{"compound": "Sr4Mg3Al(110)", "space_group": "P4/mmm, no. 123", "system": "film thickness 14.3 Å", "method": "vdW-DF3-opt2", "density of states within about 0.2 eV of the Fermi level [states/eV per atom]": 0.925}
{"compound": "Ti4CrN5", "space_group": "I4/mmm, no. 139", "method": "r²SCAN", "remark": "not the ground state", "density of states within about 0.2 eV of the Fermi level [states/eV per atom]": 0.352, "spin polarisation near the Fermi level [%]": -12.87, "largest spin moment on one atom [μB]": 2.413}
{"compound": "Y3RhPd2In2Sn(010)", "space_group": "Amm2, no. 38", "system": "film thickness 19.7 Å", "method": "PBEsol", "remark": "doubtful", "density of states within about 0.2 eV of the Fermi level [states/eV per atom]": 0.692}
{"compound": "Sc4PdIn3", "space_group": "P4/mmm", "system": "(110) surface, 7.0 Å film", "method": "r²SCAN+D3(BJ)", "density of states within about 0.2 eV of the Fermi level [states/eV per atom]": 0.834}
{"compound": "MgYSc2Zn4(10-10)", "space_group": "R-3m, no. 166", "system": "film thickness 6.8 Å", "method": "PBEsol", "density of states within about 0.2 eV of the Fermi level [states/eV per atom]": 0.884}
{"compound": "RuZn2Si", "system": "(10-10) film, about 10 Å thick (on the ordered crystal's own axes), with Co for the outermost Ru", "method": "BEEF-vdW", "remark": "doubtful", "density of states within about 0.2 eV of the Fermi level [states/eV per atom]": 0.420}
{"compound": "W2Pt4Ni3", "space_group": "C2/m", "system": "(100) surface, 8.1 Å film", "method": "WC", "density of states within about 0.2 eV of the Fermi level [states/eV per atom]": 0.821}
{"compound": "Pt8Sn", "space_group": "I4/mmm", "method": "PBEsol", "density of states within about 0.2 eV of the Fermi level [states/eV per atom]": 0.979, "shear modulus (Hill average) [GPa]": 64.63, "Young's modulus (Hill average) [GPa]": 179.2, "elastic constant C11 [GPa]": 371.7, "elastic constant C12 [GPa]": 188.8, "elastic constant C13 [GPa]": 230.2}
{"compound": "V5MnRu4(101)", "space_group": "P4/mmm, no. 123", "system": "film thickness 11.5 Å", "method": "r²SCAN", "density of states within about 0.2 eV of the Fermi level [states/eV per atom]": 0.777}
{"compound": "RhPt2Ga2", "space_group": "P-3m1", "system": "(10-10) surface, 10.7 Å film", "method": "HSE12", "density of states within about 0.2 eV of the Fermi level [states/eV per atom]": 0.178}
{"compound": "ScNbSi(100)", "space_group": "P4/nmm, no. 129", "system": "film thickness 7.7 Å", "method": "optB86b-vdW", "density of states within about 0.2 eV of the Fermi level [states/eV per atom]": 1.148}
{"compound": "NbNi4P2(001)", "space_group": "P42/mnm, no. 136", "system": "film thickness 3.5 Å", "method": "r²SCAN", "density of states within about 0.2 eV of the Fermi level [states/eV per atom]": 0.791}